Computed values

[DD-PBE0 on HSE06 geometries] hexagonal La2O3 (P-3m1), vacancy–Si defect pair (V_{O}–Si_{La}), charge +2, spin 1/2, on the O site with 6 La at a mean 2.73 Å, about Cs symmetry, nucleus: La with 6 O at 2.35 to 2.71 Å, with the most spin: Voronoi spin population of the atom = 0.194 electrons
[PBEsol on r2SCAN geometries] NbSi2 (P6_222), Ta substitutional on Si (Ta_{Si}) (remark: not checked against measurements): dissolution energy of Ta with elemental bulk Ta and Si as reference states = 2.20 eV
[r²SCAN] indium gallium oxide (amorphous, 1 In per 2 Ga), O atom (bonded to 1 In and 2 Ga; 3.45 Å from the defect) at interstitial H (charge -1; as H on metal; nearest metals Ga at 1.7 Å, In at 1.9 Å, Ga at 3.0 Å, Ga at 3.3 Å and In at 3.3 Å) (remark: not checked against measurements; a learned potential made the glass; usually not the lowest form at this charge; without the cell's charged background, about 0.2 eV higher per unit of positive charge; with the core hole its sign may differ): initial-state oxygen 1s core-electron binding energy minus its mean value in the film without defects = -0.60 eV, O 1s binding energy shift without final-state effects, relative to the same atom in the absence of the defect = -0.48 eV
[HSE06 on r2SCAN geometries] indium zinc oxide (amorphous, 1 In per 2 Zn), O atom (bonded to 2 In and 2 Zn at 1.95 to 2.21 Å), defect-free, melt-quenched sample 3 (remark: such values missed their lab check; a learned potential made the glass): ¹⁷O quadrupole coupling constant (C_Q) = -1.41 MHz
[PBEsol on HSE06 geometries] diamond (C), substitutional Li impurity (Li_{C}), charge -2, spin 1/2, about C3v symmetry, nucleus: C with 4 C at 1.53 to 1.55 Å, 2.4 Å from the atom with the most spin, mean of 3 alike: isotropic ¹³C hyperfine coupling constant = 22.4 MHz, b(¹³C) (where A∥ = a + 2b) = 3.47 MHz, Voronoi spin population of the atom = 0.026 electrons
[HSE06 on r2SCAN+rVV10 geometries] free-standing (010) slab of polar orthorhombic (Pca21) Hf0.5Zr0.5O2 with 6 cation layers, P ∥ c, alternating Hf/Zr planes, 2 H2O(ads)/27 Å² on each face (remark: not checked against measurements; sensitive to the arrangement of H; the k-mesh can miss a band edge): electron affinity averaged over both surfaces = 2.30 eV
[HSE06] C occupying one Si site near the interface between (1-100)-oriented 4H-SiC and its SiO2 overlayer, 5.8 Å into the amorphous SiO2 from interface 1, at a site bonded to 4 O, Fermi level at the VBM of 4H-SiC, against graphite and Si (remark: one site in one model; its depth differs with its charge; not checked against measurements): E^f (q = +1) = 7.37 eV, E^f (q = -1) = 11.49 eV
[r2SCAN+rVV10] amorphous AlN, reaction Al-N + CH3OH → Al-OCH3 + H-N of one molecule with one Al-N bond, lowest found in a search over such bonds (remark: this method missed its lab check on reaction energies; a learned potential made the glass; the search is unsure in glasses with a metal): energy change on reaction, starting from the free gas and the gas-free glass (negative when favoured) = 1.03 eV
[rev-vdW-DF2] clean β-Ga2O3(010), ordered monolayer of the alcohol C8H18O (R-OH → RO* + H*, R = octyl, H* on a surface anion), molecules packed at 1.46 per nm², 1 to a cell (remark: this kind of calculation missed its lab check; includes a rearrangement of the surface): molecular layer thickness, taken as the vertical distance from the uncoated surface's top atom to the layer's top atom, H not counted = 3.8 angstrom
[r2SCAN+rVV10] o-ZrO2 (Pca2_1) anion-codoped with N (3.12% of the anion sites) and Cl (3.12% of the anion sites), σ = 0, Zr32O60N2Cl2 simulation cell, monodomain, direction 1 = longest axis, direction 3 = +P defined from the fluorite structure (remark: not checked against measurements): second-order elastic constant C44 = 81 GPa, second-order elastic constant C55 = 84 GPa, second-order elastic constant C66 = 117 GPa
[r2SCAN+rVV10] ordered In0.75Al0.25As (P-43m), Rh substitutional on Al (Rh_{Al}), chemically ordered alloy: Bader charge on Rh for defect charge state q = +2 = -0.04 e, Bader charge on Rh for defect charge state q = +1 = -0.03 e
[r2SCAN+rVV10] hydroxylated α-cristobalite SiO2(101) (single silanols, 4.9 OH/nm²), band of the rock of CH3 bonded to Si (the 3rd highest in wavenumber of 3 such; one mode per cell) at the reacting site before the step O-SiMe3* + MgCp2 → O-Mg(C5H5)* + Si(C5H5)Me3 (earlier: SiMe3(NMe2) binds at O-H and loses NMe2 as HNMe2), 1.6 nm² surface cell (remark: not checked against measurements; less sure, as it couples to atoms that were held): infrared band strength per cell for out-of-plane polarisation = 0.1 km/mol